First-principles data

r²SCAN gives Ni2LaSb2 in P4/nmm a wavelength (dip in reflectance) of 390 nm and a reflectance (dip in reflectance) of 39 %. r²SCAN predicts that InAg4Ba2Ge3 in P-4m2 has a wavelength (dip in reflectance) of 480 nm and a reflectance (dip in reflectance) of 37 %. r²SCAN gives NbRhPdCu in I-4m2 a wavelength (dip in reflectance) of 510 nm and a reflectance (dip in reflectance) of 53 %. r²SCAN predicts that Ba2La3Si7 in P-62m has a wavelength (dip in reflectance) of 440 nm and a reflectance (dip in reflectance) of 41 %. r²SCAN predicts that Zr3Ta in Pmmn has a wavelength (dip in reflectance) of 540 nm and a reflectance (dip in reflectance) of 51 %. r²SCAN gives Ag3Zr4 in I4/mmm a wavelength (dip in reflectance) of 600 nm and a reflectance (dip in reflectance) of 55 %. r²SCAN predicts that ZnTa4GeC2 in P-6m2 has a wavelength (dip in reflectance) of 460 nm and a reflectance (dip in reflectance) of 43 %. r²SCAN gives Zn4NiSc in C2/m a wavelength (dip in reflectance) of 440 nm and a reflectance (dip in reflectance) of 54 %. r²SCAN predicts that Co2ScYGe2 in P-3m1 has a wavelength (dip in reflectance) of 480 nm and a reflectance (dip in reflectance) of 36 %. r²SCAN gives ZnZr6Mg in P4/mmm a wavelength (dip in reflectance) of 420 nm and a reflectance (dip in reflectance) of 49 %. r²SCAN gives Pd2Sr3O5 in Immm a wavelength (dip in reflectance) of 410 nm and a reflectance (dip in reflectance) of 17 %. r²SCAN gives Ti2Hf2N3 in C2/m a wavelength (dip in reflectance) of 630 nm and a reflectance (dip in reflectance) of 46 %.